compound; space group; method; result
N2S3O5; P2_1/c; r²SCAN+rVV10; "number of electrons in occupied 2p states per N atom 3.7; barycentre of the filled part of the N 2p band referenced to the valence band edge Ev -2.75 eV; number of electrons in occupied 3p states per S atom 1.8; barycentre of the filled part of the S 3p band referenced to the valence band edge Ev -5.39 eV; number of electrons in occupied 2p states per O atom 4.7; barycentre of the filled part of the O 2p band referenced to the valence band edge Ev -2.93 eV"
Au5Mg4Ca; P4/mmm; r²SCAN; "spectral width of the indefinite-permittivity range 0.00 eV; average interband contribution to Im(ε) in the 800–2500 nm range 35"